Crystal & Symmetry & System & Method & Remark & Result \\
\hline
gas-phase ligand exchange Ni(dmap)2 + SiH(CH3)3 → NiH(dmap) + Si(CH3)3(OCH(CH2N(CH3)2)(CH3)) & - & dmap: 1-dimethylamino-2-propoxide & r2SCAN-D4//ωB97X-D3(BJ) & not checked against measurements; the saddle lies below the separated products & 298 K activation enthalpy for the singlet channel measured from the separated-reactant asymptote 58.3 kJ mol⁻¹ \\
(0001)-oriented wurtzite Al$_{0.67}$Sc$_{0.33}$N between shorted (110)-oriented molybdenum electrodes & - & 8 cation planes thick, ordered alloy with zigzag chains of the rarer cation, bcc Mo strained to fit the film, single domain, with Si in place of all the outermost cations at its top interface, polarized toward the top interface, at the interface that the polarization points toward & r2SCAN+rVV10 & not checked against measurements; the film reconstructed here & d(outermost film cations–first electrode plane) 2.22 Å; Δz$_{buckling}$ (first electrode layer) 0.24 Å; areal charge density σ of the nearer electrode half from Bader analysis 1.15 e/nm²; mean Bader charge q$_{Bader}$ of the film's outermost N -2.24 e; Δz$_{max}$ of the film's N beyond its outermost cations -0.49 Å \\
amorphous In-Ga-Zn oxide (In:Ga:Zn = 1:3:2) & - & O atom (bonded to 2 Ga and 2 Zn; 3.24 Å from the defect) at an O vacancy (charge +2; the missing O was bonded to 1 In, 1 Ga and 2 Zn; nearest metals Ga at 1.9 Å, Zn at 2.3 Å, Zn at 2.3 Å, In at 2.8 Å and Zn at 3.4 Å) & HSE06 on r2SCAN geometries & such values missed their lab check; a learned potential made the glass & ¹⁷O quadrupolar coupling constant C_Q 2.90 MHz \\
initially bare rutile SnO2(110), after adsorbing 3.1 H per nm² & - & reaction 1/2 H2(g) → H(surface), 1.29 nm² cell & RPBE//r2SCAN+rVV10 & not checked against measurements; a rebuilt layer, which a real surface needn't reach; electrons probably enter the slab's conduction band, so it's sensitive to the cell and method; sensitive to the slab's thickness & coverage-averaged reaction energy, 0 → this coverage -0.99 eV; average reaction energy from 1.6 per nm² to this coverage -0.95 eV \\
wurtzite AlN & No. 186 & aluminum-site strontium, charge +1, spin 1, about Cs symmetry, nucleus: N with 3 Al at 1.90 to 1.94 Å and 1 Sr at 2.30 Å, with the most spin, mean of 2 alike & r2SCAN on HSE06 geometries & - & C$_{Q}$(¹⁴N) 4.55 MHz; atomic spin population (Voronoi partitioning) 0.709 electrons \\
the reaction CH3CH2OH* → CH2CH2OH* + H* on Ru(0001) precovered with 5.9 CH3 per nm² & - & 1.02 nm² cell & optB88-vdW//rev-vdW-DF2 & the same calculation in rev-vdW-DF2 missed its lab check on clean surfaces' barriers & reaction barrier measured from the adsorbed reactant 0.86 eV; reverse activation barrier from the separately adsorbed products 1.02 eV; transition-state energy referenced to the vapor-phase reactant 0.17 eV \\
rhombohedral YOF & R-3m & Bi on Y's site & r2SCAN with HSE06 band edges & such peaks were too low in GaN & PL band maximum ħω_max for radiative capture of a CBM electron in charge state +1 4.26 eV \\
hydroxylated hexagonal La$_{2}$O$_{3}$(0001) with a surface OH concentration of 10.0 × 10¹⁴ cm⁻² & - & surface O atom (bonded to 2 H and 2 La; donating 2 H bonds to O; 0.3 Å above the adsorbate-free surface's top heavy atom) beside reacted HBr (split into Br (on La) and H (on O)), coverage 0.83 × 10¹⁴ cm⁻² & r2SCAN+rVV10 & one of several forms of this termination; the surface is metastable, as it has a lower form; other products may be lower & d$_{min}$(O–H) 0.97 Å; O-H bond length (max) 1.02 Å; d$_{min}$(O–La) 2.60 Å; O-La bond length (max) 3.05 Å; H-to-acceptor separation in the shortest hydrogen bond donated to oxygen 1.55 Å \\
amorphous SiOCN containing 11 atomic percent hydrogen (modeled as Si$_{40}$O$_{40}$N$_{18}$C$_{10}$H$_{14}$) & - & reaction Si-O + HCl → Si-Cl + H-O of one molecule with one Si-O bond, for one representative 1.6 Å Si–O bond, attacked Si coordinated by 4 O, leaving O by 2 Si, Si–O–Si angle 142° & rev-vdW-DF2 on r2SCAN+rVV10 geometries & not checked against measurements; the glass is a bond-switching model & insertion energy of the intact molecule from the gas phase to a site beside the bond in the empty glass -0.14 eV \\
cubic MgO & No. 225 & complex of magnesium-site titanium and a hydrogen interstitial defect, charge -1, spin 1, about C3v symmetry, nucleus: Mg with 1 H at 1.79 Å and 6 O at 2.12 to 2.24 Å, 2.84 Å from the atom with the most spin, mean of 3 alike & HSE06 hybrid DFT & the isotropic part lacks core polarization & smallest-magnitude principal value of the ²⁵Mg hyperfine tensor 0.00 MHz; ²⁵Mg A-tensor eigenvalue ranked second by absolute value 0.05 MHz; ²⁵Mg principal hyperfine coupling constant of largest magnitude -0.88 MHz \\
Si-I & - & complex of substitutional aluminum and substitutional gold, charge 0, spin 1, about C3v symmetry, nucleus: Si with 3 Si at 2.34 to 2.37 Å and 1 Al at 2.43 Å, 4.05 Å from the atom with the most spin, mean of 3 alike & HSE06 hybrid DFT & the ground state is unsure; the isotropic part lacks core polarization & eigenvalue of A(²⁹Si) closest to zero -5.68 MHz; intermediate-magnitude principal value of the ²⁹Si hyperfine tensor -5.83 MHz; largest-magnitude principal value of the ²⁹Si hyperfine tensor -13.0 MHz \\
cubic ordered Ga$_{0.75}$Al$_{0.25}$P & No. 215 & aluminum-site calcium, alloy with an ordered atomic arrangement & DD-RSH-CAM & not converged with the cell's size; this method missed its lab check & (0/−1) CTL above the VBM 0.39 eV; (0/−1) CTL below the CBM 1.98 eV \\